{"compound": "PrCo2Sn9", "space_group": "#191", "method": "DFT (PBE)", "mean atomic volume [Å^3/atom]": 25}
{"compound": "Li2VNbS6", "space_group": "#148", "method": "DFT (PBEsol)", "mean atomic volume [Å^3/atom]": 17}
{"compound": "InAl2PAs2", "space_group": "#119", "system": "P = 1 GPa", "method": "SevenNet-0 (machine-learned potential)", "mean atomic volume [Å^3/atom]": 24}
{"compound": "SmNi9Pb2", "space_group": "#141", "method": "DFT (PBE)", "a [Å]": 10.20, "c lattice constant [Å]": 6.780}
{"compound": "ordered Ta0.5Nb0.5P", "space_group": "#44", "method": "DFT (PBE)", "remark": "doubtful", "polycrystalline shear modulus in the Voigt-Reuss-Hill approximation [GPa]": 109.8, "Young's modulus (Voigt–Reuss–Hill average) [GPa]": 277.9, "νH": 0.265, "vL (polycrystal) [km s⁻¹]": 6.270, "transverse acoustic velocity vT in polycrystalline form [km s⁻¹]": 3.545, "Debye temperature (elastic) [K]": 466.3}
{"compound": "Si2CGe", "space_group": "Cm", "system": "-1.2% biaxial strain in the (010) plane", "method": "DFT (PBE)", "maximum first-shell bond length around carbon [Å]": 2.016, "(010) out-of-plane strain [%]": 0.805}
{"compound": "ordered Mg0.5Zn0.5O", "space_group": "#160", "system": "(0001) biaxial strain, ε = -1.2%", "method": "r2SCAN meta-GGA", "remark": "without LO-TO splitting", "highest Γ-point phonon frequency [1/cm]": 565}
{"compound": "CaPdF6", "space_group": "#148", "system": "(0001) biaxial strain, ε = -2%", "method": "DFT (PBE)", "computed band gap [eV]": 2.2}